Calculated properties

Compound & Case & Method & Result \\
\hline
second transition state in the aqueous oxidation of the Si-Si bond of SiH(NH2)2-SiH3 (a cluster model of silicon-rich nitride) by peracetic acid & 3 further explicit waters, etchant at 1 mol/L, multistep oxidation; at this point: 2 Si-O bonds form, Si-Si breaks and O-O breaks & B3LYP-D4/C-PCM & internuclear distance of the scissile Si–Si bond to the leaving group 2.456 Å; modulus of the imaginary frequency ω$_i$ 476 cm-1; r(Si–O, forming) 2.867 Å; angle between the incoming and leaving groups at the reaction center 99 ° \\
first intermediate in the aqueous cleavage of the Si-Si bond of Si(SiH3)3-SiH3 (a cluster model of silicon) by OH⁻ with N(CH3)4⁺ & 3 further explicit waters, etchant at 1 mol/L, its parts already together, associative path; at this point: adduct & B3LYP-D4/C-PCM & internuclear distance of the scissile Si–Si bond to the leaving group 2.336 Å; interatomic distance between Si and O in the new bond 1.812 Å; angle θ between the newly formed bond and the bond to the leaving group (LG) 100 ° \\
first transition state in the aqueous cleavage of the Si-Si bond of SiH(NH2)2-SiH3 (a cluster model of silicon-rich nitride) by F⁻ & 3 further explicit waters, etchant at 1 mol/L, associative path; at this point: Si-F forms & B3LYP-D4/C-PCM & internuclear distance of the scissile Si–Si bond to the leaving group 2.343 Å; modulus of the imaginary frequency ω$_i$ 103 cm-1; r(Si–F, forming) 2.223 Å; angle between the incoming and leaving groups at the reaction center 77 ° \\
second intermediate in the aqueous cleavage of the Si-Si bond of Si(OH)F-Si on an edge of a ten-atom cage cut from silicon and capped with H, as on a (100) face (a cluster model of silicon) by NH2O⁻ & 3 further explicit waters, etchant at 1 mol/L, associative path; at this point: with the bond broken and a new group on the center & B3LYP-D4/C-PCM & internuclear distance of the scissile Si–Si bond to the leaving group 4.135 Å \\